r2SCAN gives Co4YZn (F-43m) a magnetization of 0.83 T and a P(E_F) of -54 %. r2SCAN predicts that Fe2GaPt8 (C2/m) has a magnetization of 0.62 T and a P(E_F) of -33 %. r²SCAN+rVV10 gives HfS6U2 (C2/m) a magnetization of 0.20 T and a P(E_F) of 100 %. r2SCAN gives C2Ce2N4O (C2/c) a magnetization of 0.19 T. r2SCAN gives Ni2Cu (P-3m1) a magnetization of 0.46 T and a P(E_F) of -73 %. r²SCAN+U gives CsMn2F6 (Imma) a magnetization of 0.70 T. r2SCAN predicts that Ce3Li3S8Ti (R-3m) has a magnetization of 0.10 T and a P(E_F) of 98 %. r²SCAN+U+rVV10 predicts that Cl8Fe2MnRb (C2/m) has a magnetization of 0.14 T and a P(E_F) of -100 %. r²SCAN+U+rVV10 gives CrF6Y (C2/m) a magnetization of 0.34 T. r2SCAN gives FePt3 (Pmmn) a magnetization of 0.90 T and a P(E_F) of -24 %. Measurements on FePt3 (disordered, Fm-3m) find a saturation moment per atom of 1 μB (disordered by plastic deformation, 24.9 at.% Fe). r2SCAN gives Pd7Pt3 (C2/m) a magnetization of 0.28 T and a P(E_F) of -38 %. r²SCAN+rVV10 gives Al2AmCl8 (P2/c) a magnetization of 0.28 T. r2SCAN gives Nb3O24P6Ru (R3) a magnetization of 0.024 T. r2SCAN predicts that Fe17Th2 (R-3m) has a magnetization of 1.84 T and a P(E_F) of -45 %. Experimentally, it has a saturation moment per atom of 1.57 μB (Th2Zn17 type, 0 K). r²SCAN+U gives Rb2CuCr4O14·2H2O (P-1) a magnetization of 0.031 T. r2SCAN gives Ag2La3Sn (Cmmm) a magnetization of 0.052 T and a P(E_F) of 27 %. r²SCAN+rVV10 gives CeNa2Se4Tl (P2/m) a magnetization of 0.038 T and a P(E_F) of 83 %. r2SCAN gives LiBa3PtO6 (R-3c) a magnetization of 0.068 T and a P(E_F) of -98 %. r2SCAN predicts that Bi2TeTi8 (C2/m) has a magnetization of 0.10 T and a P(E_F) of 11 %. r2SCAN predicts that Ge6La4Mg7 (C2/m) has a magnetization of 0.028 T and a P(E_F) of 26 %. r2SCAN predicts that Ag3EuP2S8 (C2/c) has a magnetization of 0.22 T and a P(E_F) of 55 %. r2SCAN predicts that CoPd9Pt2 (P4/mmm) has a magnetization of 0.40 T and a P(E_F) of -52 %. r²SCAN+U+rVV10 gives AuBr8Cu2 (C2/m) a magnetization of 0.035 T. r²SCAN+U gives Br8KRb2U (P2/m) a magnetization of 0.022 T. r2SCAN gives MgScY2 (P4/mmm) a magnetization of 0.12 T and a P(E_F) of 24 %. r2SCAN gives AuGaHf6 (Pm-3) a magnetization of 0.028 T and a P(E_F) of -11 %. r2SCAN predicts that Ca4IrSb (C2/c) has a magnetization of 0.016 T and a P(E_F) of 4 %. r2SCAN predicts that Ni3PtRh3 (R-3) has a magnetization of 0.68 T and a P(E_F) of -32 %. r²SCAN+U gives CoFe4La2O15Sr3 (R-3m) a magnetization of 0.77 T and a P(E_F) of 100 %. r²SCAN+U gives CeCl8RbZn2 (R-3) a magnetization of 0.034 T. r²SCAN+rVV10 predicts that C14H28CoN2O16P4 (P-1) has a magnetization of 0.059 T. r²SCAN+U predicts that BiCo4O8 (C2/m) has a magnetization of 0.077 T.